Ni2AuCu3 (space group P4/mmm)
functional: MACE-MPA-0 (machine-learned potential)
lowest q = 0 optical phonon frequency ν_opt (minus sign if imaginary): 90.81 cm-1

Ta3VC2 (space group Pm)
functional: GGA-PBEsol
lowest q = 0 optical phonon frequency ν_opt (minus sign if imaginary): 133.0 cm-1
electron-phonon coupling constant λ: 0.198
electronic mean free path ℓ at 300 K: 12.29 nm

cinnabar (HgS) (space group P3221), -0.8% biaxial strain in the (11-20) plane
functional: HSE06+D3(BJ)
lowest q = 0 optical phonon frequency ν_opt (minus sign if imaginary): 33.83 cm-1

TaNb2Mo3 (space group Cmmm)
functional: GGA-PBEsol
lowest q = 0 optical phonon frequency ν_opt (minus sign if imaginary): 123.9 cm-1